| crystal | case | theory | remark | mean number of cations bound to F | average F–ligand distance in the first coordination shell [Å] | average Bader charge of F [e] | mean number of cations bound to N | average N–ligand distance in the first coordination shell [Å] | average Bader charge of N [e] |
|---|---|---|---|---|---|---|---|---|---|
| freestanding HfO2 membrane with (-111) faces and 6 cation layers, derived from the monoclinic P21/c polymorph | bare, doped with 1 N for O and 1 F for O per 44 Å² cell, dopants in the middle layers | r2SCAN+rVV10 | not checked against measurements | 3 | 2.190 | -0.79 | 4 | 2.100 | -1.68 |